Calculated properties

Calculations on an O atom (neighbours Ga at 1.84 Å (which has 4 O), In at 2.16 Å (6 O), Zn at 2.19 Å (5 O), In at 2.32 Å (6 O)) in amorphous InGaZnO4 with a low mass density of 5.53 g cm⁻³ (quenched, defect-free, sample ID 2, 1 eV broadening applied, energy calibrant: measured ZnO peak) with LAK with a full core hole on r2SCAN geometries (remark: not checked against measurements; a learned potential made the glass) yield an O K-edge absorption cross section at the 1st of 2 peaks of 0.94 Mb and an absolute height of the 2nd of 2 peaks in the oxygen K-edge absorption spectrum of 0.94 Mb.